First-principles data

compound  space group  method  RPA underbinding in the cohesive energy [eV atom⁻¹]
orthorhombic MgSi2B12  Cmc21, #36  derived from diffusion Monte Carlo on cohesion (with LDA's fixed nodes) and from the RPA on formation and cohesion (on r²SCAN's orbitals)  0.37
AlSiSe3  P-31m  derived from diffusion Monte Carlo on cohesion (with LDA's fixed nodes) and from the RPA on formation and cohesion (on r²SCAN's orbitals)  0.21
orthorhombic PO2F  P212121, #19  derived from diffusion Monte Carlo on cohesion (with LDA's fixed nodes) and from the RPA on formation and cohesion (on r²SCAN's orbitals)  0.32
trigonal MgBaO2  P3121, #152  derived from diffusion Monte Carlo on cohesion (with LDA's fixed nodes) and from the RPA on formation and cohesion (on r²SCAN's orbitals)  0.13